A-lanthanum oxide, F-vacancy pair (F_O–v_La), most stable geometry for each charge state
functional: HSE
remark: not checked against measurements
P_min (q = -4, E_F at VBM), lowest principal value of the elastic dipole tensor P_ij (P > 0 for expansion): 7.7 eV
intermediate principal double-force moment of the defect (elastic dipole, positive = expansive), charge -4, Fermi level at the top of the valence band: 15.8 eV
largest eigenvalue of the defect force-dipole tensor at charge -4, with the Fermi level at the valence band edge (positive when the defect expands the lattice): 17.0 eV